DFT results

DFT-PBEsol gives Ag in Im-3m a DOS near EF (about ±0.2 eV) of 0.291 states/eV per atom and a mean Fermi velocity ⟨vF⟩ of 13.56 10⁵ m/s.
TPSS predicts that Li4AgInSn2 in No. 166 has a DOS near EF (about ±0.2 eV) of 0.320 states/eV per atom.
DFT (LDA) gives NbWS4 in No. 187 (under biaxial strain of +1% in the (0001) plane, other dimensions fixed) a DOS near EF (about ±0.2 eV) of 0.422 states/eV per atom, an E(ε) − E(0) of 2.904 meV/atom and an average of the two in-plane principal stresses (tension taken as positive) of 2.758 GPa.
optB88-vdW gives HfW3Si3Ge in No. 6 a DOS near EF (about ±0.2 eV) of 0.454 states/eV per atom.
MS2 predicts that AlBNAs in No. 156 has a DOS near EF (about ±0.2 eV) of 0.098 states/eV per atom.
rev-vdW-DF2 gives SiGe in No. 194 a DOS near EF (about ±0.2 eV) of 0.344 states/eV per atom.
DFT-PBEsol gives TaSiC2 in No. 160 a DOS near EF (about ±0.2 eV) of 0.386 states/eV per atom and a mean Fermi velocity ⟨vF⟩ of 3.713 10⁵ m/s.
WC predicts that LiPbH3 in Pm-3m has a DOS near EF (about ±0.2 eV) of 0.138 states/eV per atom.
PW91 gives WMoP2Br2 in No. 187 (at 4 gigapascals) a DOS near EF (about ±0.2 eV) of 0.828 states/eV per atom.
DFT (r2SCAN) predicts that RhPtAl2 in No. 12 (at the lattice parameters of RhCuAl2) has a DOS near EF (about ±0.2 eV) of 0.493 states/eV per atom and a mean Fermi velocity ⟨vF⟩ of 5.922 10⁵ m/s.
rev-vdW-DF2 predicts that HfSnS3Se in No. 8 (under biaxial strain of +1% in the (001) plane) (remark: doubtful) has a DOS near EF (about ±0.2 eV) of 0.147 states/eV per atom.
DFT (r2SCAN) predicts that Hf2N in P42/mnm (+3% uniaxial strain along [001]) has a DOS near EF (about ±0.2 eV) of 0.422 states/eV per atom.
DFT (r2SCAN) predicts that Si4C3Ge in No. 160 has a DOS near EF (about ±0.2 eV) of 0.199 states/eV per atom.
r2SCAN+rVV10 gives TaS2 in No. 166 a DOS near EF (about ±0.2 eV) of 0.456 states/eV per atom and a mean Fermi velocity ⟨vF⟩ of 5.673 10⁵ m/s.
DFT-PBE gives V3Al in Pm-3n (no spin) a DOS near EF (about ±0.2 eV) of 1.965 states/eV per atom and a total energy referenced to the ferromagnetically initialised calculation of 1.91 meV per V atom.
r2SCAN+rVV10 gives Sn4C3Ge in No. 156 (-1.5% uniaxial deformation along [0001]) a DOS near EF (about ±0.2 eV) of 0.159 states/eV per atom.
revPBE predicts that fluorite-type PtGa2 has a DOS near EF (about ±0.2 eV) of 0.423 states/eV per atom and a mean Fermi velocity ⟨vF⟩ of 9.688 10⁵ m/s.
PW91 predicts that Mg2Ni3P in No. 166 (+1% uniaxial deformation along [0001]) has a DOS near EF (about ±0.2 eV) of 0.518 states/eV per atom.
DFT-PBE predicts that MoNbS2Se2 in No. 187 has a DOS near EF (about ±0.2 eV) of 0.465 states/eV per atom.
WC predicts that NaBiRu2O6 in Cmm2 has a DOS near EF (about ±0.2 eV) of 0.531 states/eV per atom.
DFT (LDA) gives NaVSe2 in No. 166 a DOS near EF (about ±0.2 eV) of 1.122 states/eV per atom, a mean Fermi velocity ⟨vF⟩ of 0.872 10⁵ m/s, a spin polarisation of the electronic states near the Fermi level of 99.98 % and a largest atomic spin magnetic moment of 1.843 Bohr magnetons.
optB88-vdW predicts that Fe2IrNi5 in I4/mmm (at 4 GPa) has a DOS near EF (about ±0.2 eV) of 0.883 states/eV per atom, a spin polarisation of the electronic states near the Fermi level of -34.48 % and a largest atomic spin magnetic moment of 2.879 Bohr magnetons.
DFT (r2SCAN) predicts that PtPdNi2Ge4 in Pm (+2% biaxial strain in the (001) plane, other dimensions held) (remark: doubtful: the average over energy may be far from the value at the Fermi level itself, and can even change the other way) has a DOS near EF (about ±0.2 eV) of 0.293 states/eV per atom.
vdW-DF-cx predicts that NiCu3 in No. 65 (at 4.5 gigapascals) has a DOS near EF (about ±0.2 eV) of 0.495 states/eV per atom and a mean Fermi velocity ⟨vF⟩ of 5.603 10⁵ m/s.
DFT-PBEsol predicts that fluorite-type CoSi2 (at 4 gigapascals) has a DOS near EF (about ±0.2 eV) of 0.335 states/eV per atom and a mean Fermi velocity ⟨vF⟩ of 7.568 10⁵ m/s.
SCAN predicts that AuTe2I in No. 51 (under biaxial strain of +3% in the (010) plane, other dimensions fixed) (remark: doubtful) has a DOS near EF (about ±0.2 eV) of 0.130 states/eV per atom.
When PbFe0.5Nb0.5O3 (alloy, rhombohedral perovskite, R3) is measured, the ordered moment is 2.55 μB (polycrystal, for Fe, 4.2 K, neutron diffraction). revPBE predicts that Pb2FeNbO6 in No. 123 (remark: not the ground state) has a DOS near EF (about ±0.2 eV) of 0.240 states/eV per atom, a spin polarisation of the electronic states near the Fermi level of -48.53 % and a largest atomic spin magnetic moment of 3.378 Bohr magnetons.
DFT-PBE predicts that Pb2BiNbO6 in No. 123 has a DOS near EF (about ±0.2 eV) of 0.201 states/eV per atom.
GFN1-xTB (tight binding) gives SnSi4C2Ge3 in No. 8 (under biaxial strain of -1% in the (001) plane) a DOS near EF (about ±0.2 eV) of 0.059 states/eV per atom, an E(ε) − E(0) of 2.051 meV/atom and an average of the two in-plane principal stresses (tension taken as positive) of -1.747 GPa.
DFT-PBEsol gives MnCoSn2 in No. 225 (under biaxial strain of -2.4% in the (111) plane) (remark: not the ground state) a DOS near EF (about ±0.2 eV) of 0.767 states/eV per atom, a mean Fermi velocity ⟨vF⟩ of 2.221 10⁵ m/s, a spin polarisation of the electronic states near the Fermi level of 41.46 %, a largest atomic spin magnetic moment of 0.247 Bohr magnetons and an average of the two in-plane principal stresses (tension taken as positive) of -1.318 GPa.
DFT (r2SCAN) predicts that LiPt2 in No. 227 (remark: doubtful) has a DOS near EF (about ±0.2 eV) of 0.376 states/eV per atom.
DFT-PBE gives HfZrTiTe6 in No. 146 a DOS near EF (about ±0.2 eV) of 0.392 states/eV per atom.